Simulation summary

* Sn4S7Se (space group R3m), Cl substituting for S (site 2 of 3), 1 in 14: TPSS (remark: doubtful: it includes the strain energy of another functional's geometry) energy of substitution -0.23 eV
* MgZn3O4 (space group P3m1), P substituting for O (site 2 of 4), 1 in 16: LDA (remark: doubtful: it includes the strain energy of another functional's geometry) energy of substitution 5.31 eV
* Sn₃SeTe₂ (space group P-3m1), As_Se center, 1 in 4: LDA energy of substitution 0.72 eV
* WMoS3Te (space group P3m1), Cl substituting for S (site 1 of 3), 1 in 12: LDA (remark: doubtful: it includes the strain energy of another functional's geometry) energy of substitution 1.48 eV